Simulation summary

crystal	space group	system	functional	remark	result
germanium(II) sulfide	-	free-standing 2D crystal, +1.2% biaxial strain in its plane	DFT-PBE	doubtful: it relaxed to a cell whose proportions differ from the given one's by over 8%	hole mass (harmonic mean over directions) 0.853 m_e; energy relative to the unstrained cell 1.147 meV/atom; mean in-plane stress, positive in tension 0.529 N/m
orthorhombic W3Cr5	No. 35	-	DFT (LDA)	-	density of states within about 0.2 eV of the Fermi level 0.734 states/eV per atom
trigonal W4S5Se3	No. 156	-	PBE+D3(BJ)	-	theoretical smallest direct gap 0.918 eV
cubic RuCuAl	No. 216	+3% biaxial strain in the (111) plane	DFT-PBE	-	energy relative to the unstrained cell 6.334 meV/atom; mean in-plane stress, positive in tension 2.159 GPa